Computed values

Task: estimate the DFT (PBEsol) result for Hf₂ZrSiO₈ (Pm).
Answer: average of the 5 shortest interatomic distances from the Si site 1.782 Å